Calculated properties

Cd2O(OH)2 (space group P-3m1, trigonal) was studied in r²SCAN+rVV10, where its E(VB) − E(VB−1) equals 0.00 eV.
barium americium osmium oxide (Ba2AmOsO6) (space group Fm-3m, cubic) was studied in r2SCAN, where its N(EF) including spin-orbit coupling equals 0.12 per eV per atom.